Computed values

r2SCAN meta-GGA run on amorphous In-Ga-Zn-O (In:Ga:Zn = 2:1:3), O atom (bonded to 2 In, 1 Ga and 1 Zn; to 1 In, 1 Ga and 1 Zn without the defect; 2.82 Å from the defect) at interstitial H (charge -1; as a hydroxyl; nearest metals Zn at 2.3 Å, Zn at 2.3 Å, Zn at 2.5 Å, Zn at 2.6 Å and Zn at 2.8 Å) (remark: such values missed their lab check; a learned potential made the glass; metals trap two of the electrons, and in HSE06 such forms are almost never as stable as charge +1; includes a lasting rearrangement of the glass) finished: C_Q(¹⁷O) = -4.22 MHz, quadrupolar asymmetry = 0.63
RPBE//r2SCAN+rVV10 run on unterminated a-Al2O3 slab, etch step Cl2(g) → Cl (on 1 Al) + Cl (on 1 O), with the surface's Al-O formed (Cl2 breaking its Cl-Cl bond), 1.11 nm² cell (remark: not checked against measurements; one patch of a glass that a learned potential made) finished: E_a (from the adsorbed state) = 0.96 eV, relative TS energy (separated reactants = 0) = 0.65 eV, energy barrier for the reverse reaction = 0.11 eV
RPBE on r2SCAN geometries run on HfC (Fm-3m), Mn migration by the interstitial mechanism (remark: not checked against measurements) finished: migration barrier in all three dimensions = 1.21 eV, formation energy of the highest transition state for Mn migration, referenced to bulk Mn = 7.46 eV
r2SCAN+rVV10 run on clean GaSb(110), reaction SiH4(g) → SiH3* + H* (dissociative adsorption; SiH3 goes to the Ga atom and H to the Sb atom) at two bonded surface atoms (bare Ga and bare Sb), 1.58 nm² cell (remark: not checked against measurements) finished: adsorption energy of the reactant before it reacts (negative values mean binding) = -0.33 eV, overall reaction energy, from the separated reactants to the product = 0.19 eV, energy of reaction from isolated reactants to product, at the best site identified = -0.48 eV